Calculated properties

Within HSE06 hybrid DFT, vanadium (V, which isn't a vacancy) on Si's site next to interstitial F in 4H-SiC [P63mc] (4H polytype, charge -2, spin 1, on the hexagonal site of Si, about Cs symmetry, nucleus: Si with 4 C at 1.84 to 1.89 Å, 3.08 Å from the atom with the most spin, mean of 3 alike) (remark: the isotropic part lacks core polarization) is found to have a principal ²⁹Si hyperfine value (smallest in size) of -13.9 MHz, a principal ²⁹Si hyperfine value (middle in size) of -14.0 MHz and a principal ²⁹Si hyperfine value (largest in size) of -16.5 MHz.
The $\mathrm{Zn_{Si}}$–$\mathrm{Cr_{i}}$ complex in diamond cubic Si [Fd-3m] (charge -1, spin 5/2, about C3v symmetry, nucleus: Si with 4 Si at 2.36 Å, 4.53 Å from the atom with the most spin, mean of 3 alike) was studied in HSE06 hybrid DFT (remark: the isotropic part lacks core polarization), where its principal ²⁹Si hyperfine value (smallest in size) equals -3.16 MHz, its principal ²⁹Si hyperfine value (middle in size) equals -3.33 MHz and its principal ²⁹Si hyperfine value (largest in size) equals -3.77 MHz.